Within r2SCAN, monoclinic HfZrGe₂O₈ (No. 6) is found to have a mean bond length between the Ge site and its 5 nearest neighbours of 1.843 Å.